Computed values

With PET-OMat-S (machine-learned potential), we obtain for TiAs (titanium monoarsenide) (P6_3/mmc) a volume of 17.5 Å³/atom.